Relaxed structures from a DFT study of the etch step (*N)Si(OH)3 + H2O(g) + H2O(g) → *NH + H2O(g) + Si(OH)4(g) (H2O breaking the last Si-N back bond, with a second H2O as the proton's relay; once the site has reacted with 2 H2O) on β-Si3N4(0001) with 6.0 NH2 and 6.0 NH per nm²

They can include metastable forms, forms that only their symmetry keeps from distorting, and reference structures, such as a clean host or a free molecule. Many lattices were held, and may come from another functional. Learned potentials proposed many of the starting structures, and made any amorphous part.

A slab (52 H, 68 N, 5 O and 45 Si atoms), relaxed in r2SCAN+rVV10 with the first 60 atoms held:
170
Lattice="13.1581 0 0 -6.5791 11.3953 0 0 0 27.5" pbc="T T F"
H 10.91 0.98 6
H 6.86 1.36 6
H 1.97 1.46 6
H 4.33 4.77 6
H 0.28 5.16 6
H 8.55 5.26 6
H -2.25 8.57 6
H 6.86 8.96 6
H 1.97 9.06 6
H 4.55 1.87 6.36
H -0.66 2.73 6.36
H 9.27 3 6.36
H -2.03 5.66 6.36
H 5.92 6.52 6.36
H 2.69 6.8 6.36
H 4.55 9.46 6.36
H -0.66 10.32 6.36
H -3.89 10.6 6.36
N 8.77 0 7.2
Si 10.49 0.21 7.2
Si 7.73 1.38 7.2
Si 1.52 2.21 7.2
N -0.2 2.39 7.2
N 4.61 2.43 7.2
N 8.75 2.78 7.2
N 2.19 3.8 7.2
Si 3.91 4.01 7.2
Si 1.15 5.18 7.2
Si 8.1 6.01 7.2
N -1.97 6.22 7.2
N 6.38 6.19 7.2
N 2.17 6.58 7.2
N 8.768 7.6 7.2
Si -2.67 7.81 7.2
Si 7.73 8.98 7.2
Si 1.52 9.8 7.2
N -0.2 9.99 7.2
N 4.61 10.02 7.2
N -4.41 10.38 7.2
N 4.39 0 8.65
N 10.98 1.02 8.65
N 1.97 1.37 8.65
N 6.78 1.41 8.65
Si 5.06 1.59 8.65
Si -1.15 2.42 8.65
Si 9.25 3.59 8.65
N -2.19 3.8 8.65
N 4.41 4.82 8.65
N 0.2 5.2 8.65
N 8.55 5.17 8.65
Si -1.52 5.39 8.65
Si 5.43 6.22 8.65
Si 2.67 7.38 8.65
N 4.39 7.6 8.65
N -2.17 8.62 8.65
N 1.97 8.97 8.65
N 6.78 9 8.65
Si 5.06 9.19 8.65
Si -1.15 10.02 8.65
Si -3.91 11.18 8.65
N 8.765 0.007 10.119
Si 10.482 0.202 10.098
Si 7.736 1.398 10.102
Si 1.501 2.214 10.092
N -0.223 2.398 10.089
N 4.631 2.421 10.093
N 8.76 2.8 10.099
Si 3.92 3.999 10.117
Si 1.157 5.188 10.128
Si 8.087 6.002 10.101
N -1.933 6.214 10.106
N 6.361 6.183 10.091
N 2.177 6.592 10.098
N -4.382 7.589 10.132
Si -2.657 7.794 10.104
Si 7.744 8.98 10.1
Si 1.511 9.809 10.104
N -0.213 9.983 10.09
N 4.621 10.018 10.093
N -4.382 10.366 10.092
N 2.197 3.8 10.177
N 1.998 1.331 11.453
Si 5.077 1.585 11.55
Si -1.178 2.402 11.538
Si 5.413 6.221 11.544
Si 2.675 7.422 11.546
Si 5.086 9.198 11.547
Si -3.878 11.183 11.538
N 10.975 0.997 11.551
N 6.796 1.432 11.557
Si 9.246 3.606 11.563
N 4.405 4.805 11.587
N 0.247 5.195 11.618
N 8.542 5.186 11.557
Si -1.483 5.379 11.571
N 4.397 7.615 11.624
N -2.169 8.606 11.555
N 1.964 8.992 11.559
N 6.811 9.048 11.565
Si -1.145 9.999 11.551
N -2.169 11.384 11.646
N -2.189 3.801 11.654
H 2.206 1.966 12.22
N -0.18 2.396 12.909
N 4.495 2.436 12.91
N 8.746 2.731 12.945
N -2.051 6.247 12.931
N 6.458 6.289 12.884
N 2.231 6.52 12.91
N -0.159 9.999 12.932
N 4.59 10.061 12.94
Si 10.472 0.229 13.026
Si 7.722 1.357 13.022
Si 8.138 6.051 13.002
Si -2.665 7.84 13.024
Si 7.741 9.01 13.025
Si 1.528 9.805 13.047
N -4.403 10.407 12.991
H 0.319 1.533 13.074
Si 3.963 4.052 13.091
Si 1.174 5.2 13.112
N -4.374 7.646 13.185
N 2.196 11.394 13.153
H 4.129 1.791 13.607
H 9.501 2.685 13.63
N 2.282 3.927 13.61
H -2.5 5.62 13.603
H 6.079 6.895 13.604
H -3.609 10.274 13.627
H -0.511 10.659 13.626
H 2.847 6.702 13.697
H 4.337 9.412 13.68
H -0.629 2.715 13.754
H 1.981 0.657 14.148
H -0.645 6.006 14.315
N 6.718 1.269 14.415
N 4.734 4.835 14.447
H 5.747 4.846 14.373
N 8.662 5.212 14.413
N -2.221 8.733 14.429
N 10.861 1.083 14.476
H 8.392 4.244 14.526
N 0.153 5.407 14.505
N 1.819 9.02 14.539
N 6.769 9.002 14.484
H 6.051 1.998 14.618
H 1.402 8.101 14.635
H -1.245 8.949 14.582
H 6.238 9.861 14.597
O 2.368 1.318 14.752
H 11.798 1.264 14.807
Si 1.944 2.883 14.95
H 4.549 6.533 14.941
H 2.74 8.971 14.955
H 5.271 7.93 15.112
H 10.259 0.843 15.254
H 7.133 0.879 15.25
H 0.064 3.877 15.311
H 4.451 4.367 15.305
H 8.618 5.724 15.283
H 0.714 5.81 15.265
O 4.42 7.468 15.269
H -2.664 8.422 15.284
H 7.383 8.903 15.288
O 0.442 2.981 15.561
O 3.006 3.354 16.152
H 2.978 6.766 16.329
O 2.214 6.196 16.518
H 2.578 5.299 16.566
H 2.981 2.783 16.927

A slab (52 H, 68 N, 5 O and 45 Si atoms), relaxed in r2SCAN+rVV10 with the first 60 atoms held:
170
Lattice="13.1581 0 0 -6.5791 11.3953 0 0 0 27.5" pbc="T T F"
H 10.91 0.98 6
H 6.86 1.36 6
H 1.97 1.46 6
H 4.33 4.77 6
H 0.28 5.16 6
H 8.55 5.26 6
H -2.25 8.57 6
H 6.86 8.96 6
H 1.97 9.06 6
H 4.55 1.87 6.36
H -0.66 2.73 6.36
H 9.27 3 6.36
H -2.03 5.66 6.36
H 5.92 6.52 6.36
H 2.69 6.8 6.36
H 4.55 9.46 6.36
H -0.66 10.32 6.36
H -3.89 10.6 6.36
N 8.77 0 7.2
Si 10.49 0.21 7.2
Si 7.73 1.38 7.2
Si 1.52 2.21 7.2
N -0.2 2.39 7.2
N 4.61 2.43 7.2
N 8.75 2.78 7.2
N 2.19 3.8 7.2
Si 3.91 4.01 7.2
Si 1.15 5.18 7.2
Si 8.1 6.01 7.2
N -1.97 6.22 7.2
N 6.38 6.19 7.2
N 2.17 6.58 7.2
N 8.768 7.6 7.2
Si -2.67 7.81 7.2
Si 7.73 8.98 7.2
Si 1.52 9.8 7.2
N -0.2 9.99 7.2
N 4.61 10.02 7.2
N -4.41 10.38 7.2
N 4.39 0 8.65
N 10.98 1.02 8.65
N 1.97 1.37 8.65
N 6.78 1.41 8.65
Si 5.06 1.59 8.65
Si -1.15 2.42 8.65
Si 9.25 3.59 8.65
N -2.19 3.8 8.65
N 4.41 4.82 8.65
N 0.2 5.2 8.65
N 8.55 5.17 8.65
Si -1.52 5.39 8.65
Si 5.43 6.22 8.65
Si 2.67 7.38 8.65
N 4.39 7.6 8.65
N -2.17 8.62 8.65
N 1.97 8.97 8.65
N 6.78 9 8.65
Si 5.06 9.19 8.65
Si -1.15 10.02 8.65
Si -3.91 11.18 8.65
N 8.763 0.004 10.129
Si 10.482 0.201 10.098
Si 7.735 1.399 10.104
Si 1.502 2.213 10.092
N -0.222 2.399 10.087
N 4.632 2.422 10.094
N 8.758 2.8 10.099
Si 3.919 4.001 10.119
Si 1.156 5.186 10.127
Si 8.086 6.004 10.101
N -1.935 6.216 10.103
N 6.359 6.184 10.094
N 2.178 6.591 10.096
N -4.381 7.59 10.13
Si -2.658 7.796 10.104
Si 7.744 8.981 10.101
Si 1.509 9.808 10.099
N -0.213 9.983 10.093
N 4.618 10.016 10.093
N -4.378 10.366 10.091
N 2.197 3.801 10.176
N 10.967 1.008 11.546
N 2.004 1.331 11.45
Si -1.18 2.409 11.532
Si 2.683 7.408 11.544
Si -3.881 11.179 11.542
N 6.794 1.432 11.56
Si 5.072 1.586 11.553
Si 9.246 3.61 11.56
N -2.191 3.805 11.649
N 4.402 4.807 11.589
N 0.241 5.198 11.613
N 8.538 5.185 11.556
Si -1.488 5.384 11.569
Si 5.418 6.219 11.554
N 4.399 7.614 11.64
N -2.164 8.606 11.556
N 1.966 8.979 11.553
N 6.812 9.049 11.56
Si 5.092 9.201 11.553
Si -1.144 9.999 11.558
N -2.168 11.383 11.655
H 2.192 1.961 12.224
N -0.181 2.397 12.901
N 4.499 2.439 12.919
N 8.752 2.733 12.943
N -2.053 6.25 12.929
N 6.451 6.282 12.901
N 2.223 6.511 12.914
N -0.141 10.006 12.939
N 4.586 10.078 12.93
Si 10.477 0.243 13.025
Si 7.721 1.369 13.022
Si 8.134 6.051 13.003
Si -2.675 7.84 13.021
Si 7.727 9.008 13.039
Si 1.552 9.811 13.011
N -4.415 10.406 12.988
H 0.31 1.528 13.066
Si 3.957 4.054 13.095
Si 1.159 5.184 13.11
N 8.773 0.006 13.182
N -4.377 7.644 13.173
H 4.104 1.791 13.599
H 9.508 2.692 13.628
N 2.272 3.915 13.601
H -2.503 5.623 13.599
H 2.942 6.539 13.631
H 6.103 6.943 13.597
H -3.63 10.281 13.636
H -0.484 10.69 13.616
H -0.631 2.716 13.745
H 4.27 9.449 13.663
H 1.95 0.619 14.131
H -0.657 5.992 14.316
N 6.71 1.288 14.417
N 4.673 4.885 14.444
H 5.682 4.973 14.388
N 8.674 5.213 14.41
N -2.23 8.741 14.42
N 6.739 8.911 14.434
N 2.068 8.954 14.441
N 10.869 1.109 14.469
H 8.385 4.252 14.533
N 0.134 5.381 14.495
H 6.024 2.018 14.56
H 1.601 8.06 14.571
H -1.253 8.95 14.573
O 2.353 1.294 14.71
H 6.085 9.643 14.664
H 11.813 1.264 14.797
Si 1.937 2.855 14.933
H 4.367 6.6 15.188
H 3.629 7.982 15.184
H 10.276 0.865 15.252
H 7.184 1.054 15.279
H 0.05 3.848 15.298
H 4.394 4.429 15.31
H 0.682 5.735 15.291
H 8.632 5.731 15.278
H -2.69 8.462 15.276
H 7.145 8.508 15.266
H 1.929 9.516 15.276
O 0.438 2.959 15.552
O 4.138 7.374 15.755
O 3.011 3.291 16.136
H 2.744 6.534 16.508
O 1.944 6.008 16.724
H 2.275 5.099 16.779
H 3.039 2.655 16.858

A slab (52 H, 68 N, 5 O and 45 Si atoms), relaxed in r2SCAN+rVV10 with the first 60 atoms held:
170
Lattice="13.1581 0 0 -6.5791 11.3953 0 0 0 27.5" pbc="T T F"
H 10.91 0.98 6
H 6.86 1.36 6
H 1.97 1.46 6
H 4.33 4.77 6
H 0.28 5.16 6
H 8.55 5.26 6
H -2.25 8.57 6
H 6.86 8.96 6
H 1.97 9.06 6
H 4.55 1.87 6.36
H -0.66 2.73 6.36
H 9.27 3 6.36
H -2.03 5.66 6.36
H 5.92 6.52 6.36
H 2.69 6.8 6.36
H 4.55 9.46 6.36
H -0.66 10.32 6.36
H -3.89 10.6 6.36
N 8.77 0 7.2
Si 10.49 0.21 7.2
Si 7.73 1.38 7.2
Si 1.52 2.21 7.2
N -0.2 2.39 7.2
N 4.61 2.43 7.2
N 8.75 2.78 7.2
N 2.19 3.8 7.2
Si 3.91 4.01 7.2
Si 1.15 5.18 7.2
Si 8.1 6.01 7.2
N -1.97 6.22 7.2
N 6.38 6.19 7.2
N 2.17 6.58 7.2
N 8.768 7.6 7.2
Si -2.67 7.81 7.2
Si 7.73 8.98 7.2
Si 1.52 9.8 7.2
N -0.2 9.99 7.2
N 4.61 10.02 7.2
N -4.41 10.38 7.2
N 4.39 0 8.65
N 10.98 1.02 8.65
N 1.97 1.37 8.65
N 6.78 1.41 8.65
Si 5.06 1.59 8.65
Si -1.15 2.42 8.65
Si 9.25 3.59 8.65
N -2.19 3.8 8.65
N 4.41 4.82 8.65
N 0.2 5.2 8.65
N 8.55 5.17 8.65
Si -1.52 5.39 8.65
Si 5.43 6.22 8.65
Si 2.67 7.38 8.65
N 4.39 7.6 8.65
N -2.17 8.62 8.65
N 1.97 8.97 8.65
N 6.78 9 8.65
Si 5.06 9.19 8.65
Si -1.15 10.02 8.65
Si -3.91 11.18 8.65
N 8.766 0.006 10.125
Si 10.484 0.202 10.099
Si 7.737 1.4 10.102
Si 1.5 2.212 10.093
N -0.223 2.401 10.091
N 4.629 2.421 10.087
N 8.762 2.802 10.101
Si 3.918 3.999 10.116
Si 1.159 5.187 10.126
Si 8.085 6.003 10.102
N -1.931 6.216 10.106
N 6.358 6.181 10.096
N 2.18 6.591 10.098
N 8.774 7.59 10.132
Si -2.659 7.794 10.103
Si 7.74 8.98 10.102
Si 1.509 9.809 10.1
N -0.214 9.982 10.09
N 4.619 10.018 10.092
N -4.386 10.367 10.092
N 2.197 3.798 10.174
N 10.975 1.006 11.55
N 1.989 1.328 11.457
Si 5.07 1.573 11.535
Si -1.175 2.411 11.542
Si 2.677 7.417 11.546
Si -1.149 9.995 11.549
Si -3.888 11.179 11.543
N 6.791 1.434 11.552
Si 9.251 3.614 11.562
N 4.398 4.803 11.592
N 0.256 5.203 11.616
N 8.542 5.189 11.559
Si -1.473 5.388 11.575
Si 5.412 6.217 11.553
N 4.397 7.613 11.63
N -2.173 8.605 11.554
N 1.959 8.986 11.555
N 6.806 9.05 11.566
Si 5.082 9.2 11.553
N -2.175 11.376 11.637
N -2.185 3.809 11.658
H 2.203 1.965 12.22
N -0.189 2.416 12.926
N 4.478 2.411 12.887
N 8.746 2.739 12.942
N -2.039 6.261 12.932
N 6.45 6.273 12.899
N 2.23 6.531 12.924
N -0.156 10.007 12.93
N 4.566 10.062 12.938
Si 10.464 0.234 13.017
Si 7.712 1.373 13.018
Si 8.136 6.05 13.007
Si -2.675 7.842 13.023
Si 7.726 9.008 13.034
Si 1.534 9.815 13.024
N -4.41 10.404 12.999
H 0.331 1.563 13.088
Si 3.955 4.022 13.082
Si 1.185 5.198 13.119
N 8.762 0.014 13.168
N -4.382 7.647 13.185
H 4.104 1.77 13.583
H 9.499 2.691 13.629
N 2.266 3.902 13.595
H -2.444 5.637 13.631
H 6.082 6.888 13.62
H 4.144 9.424 13.617
H -3.612 10.262 13.629
H -0.503 10.681 13.614
H 2.906 6.663 13.675
H -0.669 2.709 13.763
H 2.086 0.69 14.187
N 6.697 1.295 14.406
H 5.771 4.741 14.357
N 8.669 5.213 14.42
H -0.451 6.253 14.353
N -2.227 8.743 14.423
N 2.073 9.023 14.436
N 10.864 1.097 14.467
H 8.385 4.248 14.527
N 4.761 4.729 14.456
N 0.247 5.538 14.536
N 6.719 8.965 14.459
H 6.104 9.771 14.53
H 5.995 2.005 14.56
H -1.251 8.96 14.569
H 1.837 8.07 14.658
H 11.815 1.218 14.786
O 2.512 1.355 14.757
Si 2.009 2.892 14.989
H -0.213 4.748 14.976
H 4.568 6.326 15.057
H 10.273 0.841 15.248
H 5.085 7.811 15.212
H 7.132 1.006 15.271
H 4.491 4.227 15.302
H 8.575 5.727 15.287
H -2.675 8.452 15.282
H 7.29 8.908 15.298
H 2.25 9.569 15.265
O 4.352 7.22 15.45
O 0.432 2.871 15.526
H 1.505 5.953 15.916
O 2.905 3.385 16.258
H 2.89 6.541 16.372
H 0.427 2.902 16.489
H 2.713 4.334 16.502
O 2.177 5.931 16.638

A slab (52 H, 68 N, 5 O and 45 Si atoms), relaxed in r2SCAN+rVV10 with the first 60 atoms held:
170
Lattice="13.1581 0 0 -6.5791 11.3953 0 0 0 27.5" pbc="T T F"
H 10.91 0.98 6
H 6.86 1.36 6
H 1.97 1.46 6
H 4.33 4.77 6
H 0.28 5.16 6
H 8.55 5.26 6
H -2.25 8.57 6
H 6.86 8.96 6
H 1.97 9.06 6
H 4.55 1.87 6.36
H -0.66 2.73 6.36
H 9.27 3 6.36
H -2.03 5.66 6.36
H 5.92 6.52 6.36
H 2.69 6.8 6.36
H 4.55 9.46 6.36
H -0.66 10.32 6.36
H -3.89 10.6 6.36
N 8.77 0 7.2
Si 10.49 0.21 7.2
Si 7.73 1.38 7.2
Si 1.52 2.21 7.2
N -0.2 2.39 7.2
N 4.61 2.43 7.2
N 8.75 2.78 7.2
N 2.19 3.8 7.2
Si 3.91 4.01 7.2
Si 1.15 5.18 7.2
Si 8.1 6.01 7.2
N -1.97 6.22 7.2
N 6.38 6.19 7.2
N 2.17 6.58 7.2
N 8.768 7.6 7.2
Si -2.67 7.81 7.2
Si 7.73 8.98 7.2
Si 1.52 9.8 7.2
N -0.2 9.99 7.2
N 4.61 10.02 7.2
N -4.41 10.38 7.2
N 4.39 0 8.65
N 10.98 1.02 8.65
N 1.97 1.37 8.65
N 6.78 1.41 8.65
Si 5.06 1.59 8.65
Si -1.15 2.42 8.65
Si 9.25 3.59 8.65
N -2.19 3.8 8.65
N 4.41 4.82 8.65
N 0.2 5.2 8.65
N 8.55 5.17 8.65
Si -1.52 5.39 8.65
Si 5.43 6.22 8.65
Si 2.67 7.38 8.65
N 4.39 7.6 8.65
N -2.17 8.62 8.65
N 1.97 8.97 8.65
N 6.78 9 8.65
Si 5.06 9.19 8.65
Si -1.15 10.02 8.65
Si -3.91 11.18 8.65
N 8.763 0.004 10.129
Si 10.482 0.201 10.098
Si 7.735 1.399 10.104
Si 1.502 2.213 10.093
N -0.222 2.398 10.087
N 4.633 2.422 10.094
N 8.757 2.8 10.099
Si 3.919 4.001 10.118
Si 1.155 5.185 10.126
Si 8.086 6.004 10.102
N -1.934 6.216 10.104
N 6.36 6.184 10.094
N 2.177 6.59 10.095
N -4.38 7.591 10.132
Si -2.657 7.796 10.104
Si 7.744 8.981 10.101
Si 1.508 9.808 10.097
N -0.214 9.982 10.094
N 4.618 10.017 10.092
N -4.379 10.367 10.093
N 2.197 3.801 10.175
N 10.965 1.009 11.546
N 2.007 1.334 11.452
Si -1.181 2.409 11.533
Si 2.682 7.407 11.541
N 1.966 8.978 11.55
Si -3.881 11.18 11.544
N 6.794 1.431 11.561
Si 5.072 1.585 11.553
Si 9.245 3.61 11.561
N 4.401 4.808 11.589
N 0.242 5.199 11.614
N 8.537 5.185 11.558
Si -1.487 5.383 11.57
Si 5.418 6.218 11.553
N 4.398 7.614 11.639
N -2.163 8.605 11.557
N 6.811 9.047 11.56
Si 5.091 9.201 11.552
Si -1.143 9.998 11.559
N -2.192 3.806 11.65
N -2.167 11.382 11.655
H 2.206 1.968 12.222
N -0.184 2.406 12.897
N 4.501 2.436 12.917
N 8.752 2.733 12.945
N -2.05 6.25 12.932
N 6.449 6.283 12.903
N 2.224 6.508 12.911
N -0.139 10.005 12.941
N 4.582 10.077 12.927
Si 10.479 0.244 13.024
Si 7.72 1.37 13.024
Si 8.131 6.05 13.004
Si -2.676 7.84 13.022
Si 7.727 9.008 13.036
Si 1.556 9.814 13.005
N -4.414 10.403 12.988
H 0.359 1.568 13.057
Si 3.952 4.048 13.091
Si 1.169 5.169 13.106
N 8.774 0.007 13.184
N -4.379 7.643 13.178
H 4.092 1.792 13.594
H 9.51 2.689 13.628
N 2.271 3.907 13.601
H -2.501 5.622 13.602
H 2.955 6.53 13.614
H 6.1 6.942 13.6
H -3.633 10.287 13.641
H -0.474 10.701 13.611
H 4.273 9.449 13.664
H -0.607 2.731 13.751
H 2.003 0.68 14.164
H -0.639 6.016 14.31
N 6.706 1.286 14.415
N 4.688 4.861 14.449
H 5.695 4.947 14.367
N 8.669 5.21 14.412
N -2.228 8.74 14.419
N 2.075 8.947 14.434
N 6.722 8.915 14.43
N 10.874 1.103 14.471
H 5.996 1.994 14.547
H 8.381 4.247 14.528
N 0.138 5.386 14.491
H 1.595 8.056 14.539
H -1.256 8.973 14.561
H 6.121 9.698 14.642
O 2.438 1.328 14.743
H 11.82 1.271 14.785
Si 1.986 2.875 15
H 4.303 6.468 15.215
H 3.586 7.882 15.226
H 10.296 0.839 15.259
H 7.172 1.069 15.286
H 0.049 3.816 15.289
H 4.434 4.337 15.29
H 0.665 5.702 15.307
H 8.613 5.726 15.28
H -2.688 8.477 15.28
H 7.177 8.581 15.269
H 1.908 9.508 15.264
O 0.453 2.947 15.553
O 4.003 7.214 15.803
O 3.018 3.305 16.202
H 2.721 4.138 16.625
H 2.801 6.416 16.586
O 2.067 5.815 16.905
H 1.913 6.032 17.828

A slab (46 H, 68 N and 44 Si atoms), relaxed in r2SCAN+rVV10 with the first 60 atoms held:
158
Lattice="13.1581 0 0 -6.5791 11.3953 0 0 0 27.5" pbc="T T F"
H 10.91 0.98 6
H 6.86 1.36 6
H 1.97 1.46 6
H 4.33 4.77 6
H 0.28 5.16 6
H 8.55 5.26 6
H -2.25 8.57 6
H 6.86 8.96 6
H 1.97 9.06 6
H 4.55 1.87 6.36
H -0.66 2.73 6.36
H 9.27 3 6.36
H -2.03 5.66 6.36
H 5.92 6.52 6.36
H 2.69 6.8 6.36
H 4.55 9.46 6.36
H -0.66 10.32 6.36
H -3.89 10.6 6.36
N 8.77 0 7.2
Si 10.49 0.21 7.2
Si 7.73 1.38 7.2
Si 1.52 2.21 7.2
N -0.2 2.39 7.2
N 4.61 2.43 7.2
N 8.75 2.78 7.2
N 2.19 3.8 7.2
Si 3.91 4.01 7.2
Si 1.15 5.18 7.2
Si 8.1 6.01 7.2
N -1.97 6.22 7.2
N 6.38 6.19 7.2
N 2.17 6.58 7.2
N 8.768 7.6 7.2
Si -2.67 7.81 7.2
Si 7.73 8.98 7.2
Si 1.52 9.8 7.2
N -0.2 9.99 7.2
N 4.61 10.02 7.2
N -4.41 10.38 7.2
N 4.39 0 8.65
N 10.98 1.02 8.65
N 1.97 1.37 8.65
N 6.78 1.41 8.65
Si 5.06 1.59 8.65
Si -1.15 2.42 8.65
Si 9.25 3.59 8.65
N -2.19 3.8 8.65
N 4.41 4.82 8.65
N 0.2 5.2 8.65
N 8.55 5.17 8.65
Si -1.52 5.39 8.65
Si 5.43 6.22 8.65
Si 2.67 7.38 8.65
N 4.39 7.6 8.65
N -2.17 8.62 8.65
N 1.97 8.97 8.65
N 6.78 9 8.65
Si 5.06 9.19 8.65
Si -1.15 10.02 8.65
Si -3.91 11.18 8.65
N 8.769 0.005 10.128
Si 10.49 0.203 10.103
Si 7.739 1.397 10.1
Si 1.501 2.214 10.09
N -0.223 2.39 10.103
N 4.63 2.418 10.096
N 8.762 2.799 10.099
Si 3.92 4.001 10.111
Si 1.159 5.187 10.113
Si 8.088 6.003 10.102
N -1.953 6.213 10.098
N 6.364 6.191 10.093
N 2.182 6.59 10.098
N -4.384 7.59 10.133
Si -2.663 7.796 10.102
Si 7.737 8.977 10.102
Si 1.51 9.81 10.099
N -0.214 9.985 10.094
N 4.619 10.014 10.095
N -4.389 10.365 10.09
N 2.198 3.801 10.155
N 2.031 1.338 11.448
Si 5.077 1.573 11.545
Si -3.886 11.166 11.544
N 10.977 1.004 11.556
N 6.794 1.424 11.556
Si -1.166 2.403 11.574
Si 9.253 3.605 11.562
N 4.424 4.803 11.571
N 0.225 5.218 11.578
N 8.541 5.18 11.558
Si -1.499 5.388 11.563
Si 5.424 6.217 11.554
Si 2.675 7.412 11.55
N 4.393 7.606 11.644
N -2.167 8.6 11.555
N 1.96 8.981 11.55
N 6.802 9.03 11.561
Si 5.081 9.196 11.559
Si -1.147 9.991 11.558
N -2.183 3.801 11.663
N -2.17 11.377 11.66
H 2.447 1.976 12.119
N 4.504 2.436 12.913
N 8.75 2.73 12.942
N 6.44 6.249 12.923
N -2.029 6.255 12.937
N 2.181 6.558 12.943
N -0.151 9.99 12.944
N 4.565 10.061 12.939
Si 10.465 0.234 13.026
Si 7.724 1.366 13.013
H 0.539 1.682 13.026
N -0.247 2.316 13
Si 8.128 6.033 13.011
Si -2.678 7.836 13.022
Si 7.727 8.991 13.031
Si 1.544 9.801 13.018
N -4.418 10.372 12.964
Si 3.957 4.054 13.062
Si 1.141 5.207 13.054
N -4.381 7.624 13.182
N 2.179 11.393 13.17
N 2.266 3.949 13.353
H 9.51 2.66 13.622
H 1.894 3.04 13.576
H -2.475 5.622 13.604
H 2.938 6.529 13.625
H 6.095 6.923 13.608
H 4.172 9.425 13.633
H -0.508 10.652 13.632
H 4.317 1.813 13.691
H -0.233 3.088 13.656
H -3.685 10.345 13.672
N 6.715 1.322 14.426
N 0.106 5.108 14.428
N 8.684 5.197 14.419
N -2.23 8.726 14.435
N 6.72 8.897 14.434
N 2.11 8.987 14.435
N 10.824 1.118 14.464
H 8.4 4.234 14.536
N 4.522 4.893 14.451
H -0.645 5.778 14.517
H 11.768 1.444 14.608
H 6.168 2.154 14.611
H 5.499 5.116 14.569
H 1.78 8.045 14.596
H -1.244 8.888 14.588
H 6.08 9.667 14.582
H 10.397 0.756 15.306
H 7.223 1.053 15.26
H 4.044 4.696 15.317
H 0.584 4.949 15.305
H 8.615 5.719 15.282
H -2.686 8.407 15.28
H 7.231 8.686 15.282
H 2.068 9.544 15.278

A slab (46 H, 68 N and 44 Si atoms), relaxed in r2SCAN+rVV10 with the first 60 atoms held:
158
Lattice="13.1581 0 0 -6.5791 11.3953 0 0 0 27.5" pbc="T T F"
H 10.91 0.98 6
H 6.86 1.36 6
H 1.97 1.46 6
H 4.33 4.77 6
H 0.28 5.16 6
H 8.55 5.26 6
H -2.25 8.57 6
H 6.86 8.96 6
H 1.97 9.06 6
H 4.55 1.87 6.36
H -0.66 2.73 6.36
H 9.27 3 6.36
H -2.03 5.66 6.36
H 5.92 6.52 6.36
H 2.69 6.8 6.36
H 4.55 9.46 6.36
H -0.66 10.32 6.36
H -3.89 10.6 6.36
N 8.77 0 7.2
Si 10.49 0.21 7.2
Si 7.73 1.38 7.2
Si 1.52 2.21 7.2
N -0.2 2.39 7.2
N 4.61 2.43 7.2
N 8.75 2.78 7.2
N 2.19 3.8 7.2
Si 3.91 4.01 7.2
Si 1.15 5.18 7.2
Si 8.1 6.01 7.2
N -1.97 6.22 7.2
N 6.38 6.19 7.2
N 2.17 6.58 7.2
N 8.768 7.6 7.2
Si -2.67 7.81 7.2
Si 7.73 8.98 7.2
Si 1.52 9.8 7.2
N -0.2 9.99 7.2
N 4.61 10.02 7.2
N -4.41 10.38 7.2
N 4.39 0 8.65
N 10.98 1.02 8.65
N 1.97 1.37 8.65
N 6.78 1.41 8.65
Si 5.06 1.59 8.65
Si -1.15 2.42 8.65
Si 9.25 3.59 8.65
N -2.19 3.8 8.65
N 4.41 4.82 8.65
N 0.2 5.2 8.65
N 8.55 5.17 8.65
Si -1.52 5.39 8.65
Si 5.43 6.22 8.65
Si 2.67 7.38 8.65
N 4.39 7.6 8.65
N -2.17 8.62 8.65
N 1.97 8.97 8.65
N 6.78 9 8.65
Si 5.06 9.19 8.65
Si -1.15 10.02 8.65
Si -3.91 11.18 8.65
N 8.769 0.005 10.129
Si 10.49 0.203 10.103
Si 7.739 1.397 10.101
Si 1.501 2.214 10.09
N -0.223 2.391 10.103
N 4.629 2.418 10.096
N 8.763 2.798 10.099
Si 3.919 4.001 10.111
Si 1.159 5.187 10.113
Si 8.089 6.002 10.103
N -1.953 6.213 10.098
N 6.364 6.19 10.093
N 2.182 6.59 10.098
N 8.775 7.59 10.133
Si -2.663 7.796 10.102
Si 7.737 8.976 10.102
Si 1.51 9.81 10.099
N -0.214 9.986 10.094
N 4.619 10.015 10.095
N -4.388 10.364 10.09
N 2.198 3.801 10.155
N 2.027 1.335 11.446
Si 5.075 1.574 11.545
Si -3.887 11.166 11.543
N 10.978 1.004 11.557
N 6.793 1.427 11.556
Si -1.164 2.403 11.575
Si 9.255 3.604 11.563
N 4.425 4.803 11.57
N 0.224 5.221 11.578
N 8.541 5.179 11.559
Si -1.499 5.388 11.563
Si 5.425 6.217 11.554
Si 2.676 7.411 11.551
N 4.394 7.606 11.643
N -2.167 8.601 11.555
N 1.959 8.979 11.551
N 6.802 9.03 11.561
Si 5.082 9.196 11.558
Si -1.147 9.992 11.558
N -2.182 3.801 11.662
N -2.171 11.377 11.66
H 2.435 1.971 12.121
N 4.498 2.436 12.912
N 8.754 2.728 12.942
N 6.44 6.249 12.923
N -2.03 6.256 12.937
N 2.184 6.555 12.944
N -0.151 9.993 12.944
N 4.566 10.061 12.939
Si 10.464 0.232 13.025
Si 7.724 1.366 13.014
N -0.247 2.321 13.002
Si 8.128 6.032 13.011
Si -2.679 7.836 13.022
Si 7.726 8.991 13.031
Si 1.543 9.8 13.018
N -4.42 10.374 12.966
H 0.49 1.635 13.081
Si 3.947 4.053 13.058
Si 1.139 5.208 13.055
N -4.382 7.625 13.181
N 2.178 11.392 13.17
N 2.258 3.944 13.35
H 1.868 3.029 13.511
H 9.514 2.655 13.622
H -2.474 5.624 13.606
H 2.944 6.518 13.623
H 6.098 6.928 13.606
H 4.171 9.425 13.632
H -0.506 10.659 13.629
H 4.294 1.811 13.684
H -0.257 3.074 13.679
H -3.683 10.341 13.67
N 6.71 1.321 14.422
N 4.51 4.904 14.443
N 0.104 5.12 14.43
N 8.684 5.196 14.418
N -2.23 8.729 14.433
N 6.718 8.892 14.432
N 2.11 8.983 14.433
N 10.823 1.11 14.468
H 8.404 4.231 14.529
H 5.49 5.125 14.545
H -0.639 5.799 14.516
H 11.764 1.437 14.621
H 6.153 2.148 14.598
H 1.792 8.035 14.58
H -1.244 8.899 14.577
H 6.073 9.657 14.58
H 10.397 0.738 15.306
H 7.212 1.057 15.261
H 4.061 4.664 15.314
H 0.588 4.969 15.305
H 8.601 5.714 15.283
H -2.676 8.404 15.281
H 7.227 8.683 15.282
H 2.056 9.529 15.283
